DFT results

crystal	case	theory	remark	200 °C forward rate constant, log10(k/s⁻¹)	300 °C forward rate constant, log10(k/s⁻¹)	400 °C forward rate constant, log10(k/s⁻¹)
reaction Mo(CH2CHCH2)Cp(CO)2* → Mo(CH2CCH2)Cp(CO)2* + H* on Mo(321) precovered with 1.8 (Cp) per nm²	surface cell area 1.67 nm²	harmonic transition-state theory on r2SCAN+rVV10//rev-vdW-DF2	the same calculation in rev-vdW-DF2 missed its lab check on clean surfaces' barriers; an adsorbate's ring lies on the surface, and has nearly left its metal; it may split as it lands; may be too fast, as any rise to the separated fragments isn't counted	1.4	3.6	5.1